Calculated properties

TlHg2O3 in Pmmn by PBEsol -> net spin moment 0.00 Bohr magnetons per atom